HSE06 predicts that rhodium-site platinum (PtRh) in RhY3Si3 [P-1, #2] (on 1 of 4 sublattice sites) has a DOS within ~0.4 eV of EF of 0.438 states/eV per atom.

r²SCAN gives HgSbTeI(010) surface [Cm, #8] (6.4 Å slab) a surface energy γ of 0.36 J m-2.

SOGGA gives copper-site indium (InCu) (site 2 of 2) in enargite Cu3AsS4 (on 1 of 12 sublattice sites) (remark: doubtful: it includes the strain energy of another functional's geometry) an energy of substitution of 0.46 eV.

r²SCAN predicts that Ti substituting for W in TaW2Mo2 [R-3m] (1 in 14) has a lattice constant a of 4.510 Å, a cell parameter along the c axis of 13.74 Å, a ⟨dNN⟩ (dopant site, 8-fold coordination) of 2.764 Å and a relative variation of the volume per atom of -0.065 %.

PBEsol+D3(BJ)+U predicts that Eu substituting for Ba in BaSi2 [P6/mmm] (1 in 12) has a DOS within ~0.4 eV of EF of 0.523 states/eV per atom, a spin polarization near EF of -0.10 %, a total magnetic moment per cell of 7.029 Bohr magnetons and a maximum site-projected spin moment of 6.724 Bohr magnetons.

PBEsol+U+SOC gives CrAsS4 [C2/m, #12] an electron effective mass of 0.57 m0.

HISS gives ordered Ba0.5Ca0.5S(11-20) surface [P6_3/mmc, #194] (6.2 Å slab) an E_vac − E_CBM of 1.59 eV.

SOGGA gives the (100) surface of BeZnGe2As4 [I-4] (13.8 Å film) (remark: doubtful: it includes the strain energy of another functional's geometry) a surface energy γ of 1.02 J m-2.

HSE06 predicts that Bi substituting for Ba (10-fold site) in BaIrO3 [C2/c] (1 in 6) has an energy of substitution of 4.07 eV.

optPBE-vdW gives the (100) surface of La2RuZn4 [P4/nmm] (10.6 Å film) a work function Φ of 3.89 eV.

sX-LDA gives ordered In0.5Ga0.5P0.5Sb0.5(100) surface [Pmm2, #25] (10.5 Å slab) an E_vac − E_VBM of 4.81 eV.

r²SCAN gives stannite-type CdCu2SiTe4(100) surface (12.2 Å slab) a computed electronic band gap of 0.69 eV.

AM05 predicts that sulfur-site antimony (SbS) in ordered AgAlS0.5Te1.5 [C2, #5] (on 1 of 6 sublattice sites) (remark: doubtful: the moment doesn't fit the electron count, so bands are partly filled on this k-mesh) has a total magnetic moment per cell of 0.636 Bohr magnetons and a maximum site-projected spin moment of 0.117 Bohr magnetons.

SevenNet-l3i5 (machine-learned potential) predicts that CdK2Cs2AsP [R3m, #160] has a B0 of 13 GPa.

PBEsol gives a (0001)-oriented film of Nb5Ta2 (~13 Å thick ({111} of the parent cubic lattice)) a DOS within ~0.2 eV of EF of 1.213 states/eV per atom.

WC gives CoSi(010) surface [P2_1/c, #14] (8.7 Å slab) a DOS within ~0.2 eV of EF of 0.540 states/eV per atom.